First-principles data

r2SCAN + SOC + Boltzmann transport with a constant mean free path gives Hg19Cs5 (space group I4/m, No. 87) (DFT-r2SCAN optimised crystal structure) (remark: the same calculation in r2SCAN missed its lab check) an apparent carrier density from the size of the mean Hall coefficient at 295 K of 0.211 ×10²² cm⁻³ and a Hall mobility at 295 K per nm of mean free path of 6.09 cm²/(V s).

HSE06 predicts that wurtzite Zn0.67Mg0.33O doped with Al (4.17% of cation sites), charge-compensated by cation vacancies (2.08% of cation sites) (single-domain, fully relaxed Zn29Mg16Al2O48 supercell, one special quasi-random structure) (remark: not checked against measurements) has a piezoelectric constant e33 of 1.33 C/m², a piezoelectric constant e31 of -0.59 C/m², a piezoelectric constant e15 of -0.41 C/m² and a piezoelectric constant e31,f of a clamped film of -1.26 C/m².

r2SCAN predicts that an O atom (neighbours Zn at 2.06 Å (which has 4 O), In at 2.09 Å (6 O), In at 2.12 Å (5 O); 2.38 Å from the defect) at interstitial H (charge 0; as H on metal; nearest metals Zn at 1.7 Å, Zn at 1.9 Å, Zn at 2.7 Å, In at 3.0 Å and Zn at 3.1 Å) in a-In–Ga–Zn–O with cation ratio In:Ga:Zn = 3:1:2 (remark: a learned potential made the glass; the structure isn't a minimum in HSE06; this form is never the stable one in HSE06) has an isotropic ¹⁷O hyperfine coupling of -56.0 MHz, a principal ¹⁷O hyperfine value (smallest in size) of -34.0 MHz, a principal ¹⁷O hyperfine value (middle in size) of -35.0 MHz and a principal ¹⁷O hyperfine value (largest in size) of -100 MHz.

r2SCAN gives an O atom (bonded to 2 In and 1 Ga; 2.81 Å from the defect) at an O vacancy (charge +2; the missing O was bonded to 3 In and 1 Ga; nearest metals Ga at 2.1 Å, In at 2.3 Å, In at 2.6 Å, In at 2.6 Å and Ga at 3.3 Å) in low-density non-crystalline InGaZnO4 (mass density 5.53 g/cm³) (remark: such values missed their lab check; a learned potential made the glass; includes a lasting rearrangement of the glass) a quadrupole coupling C_Q of ¹⁷O of 6.33 MHz and a field-gradient asymmetry η of 0.17.

ωB97M-V//r2SCAN+rVV10 gives SiH4 adsorbed on Si(111), with one H on each top Si atom (coverage 0.87 per nm², intact) (remark: not checked against measurements) an adsorption energy (negative if bound) of -0.17 eV.

LC-ωPBE gives a carbon dangling bond (C on a top-layer Si site, with three C neighbors) near the interface between SiO2 and the polar faces of 4H-SiC (model 4) (0.9 Å into the 4H-SiC from interface 1, the Si face, (0001), of 4H-SiC against SiO2, total charge 0, reaction: C• + H2O → C-OH + H) (remark: one path at one site in one model; not checked against measurements) an energy of the initial state relative to the neutral dangling bond alone and H2O in the gas of 0.18 eV, an energy of the transition state relative to the neutral dangling bond alone and H2O in the gas of 2.72 eV and an energy of the final state relative to the neutral dangling bond alone and H2O in the gas of 1.57 eV.

RPBE//rev-vdW-DF2 predicts that SiH3Cl on Si-terminated NiSi2(111) (remark: the same calculation in rev-vdW-DF2 missed its lab check) has an adsorption energy (negative if bound) of 0.15 eV and a formation energy (against SiH4(g), HCl(g) and H2(g)) of -0.54 eV.

PBE0-D3(BJ) predicts that the gas-phase reaction [ZnMe(NEtMe)]2 → 2 ZnMe(NEtMe) (remark: not checked against measurements) has a dissociation enthalpy at 298 K of 126.7 kJ/mol and a reaction entropy at 298 K and 1 bar of 197 J/(mol K).